Simulation summary

Calculations on one impact of a neutral 50 eV Ar atom on bare Cu(111) surface (incident angle 75° (0° = normal), undeflected path 1.76 Å from one Cu and 1.16 Å from a second, both in the topmost layer, sample at 0 K) with r2SCAN molecular dynamics (remark: one trajectory, not a mean) yield a greatest depth of the Ar (below the host's highest atom, negative above it) of -1.67 Å, a closest approach of the projectile to any Cu atom of 1.75 Å and a greatest recoil energy of any of the slab's Cu atoms of 0.98 eV.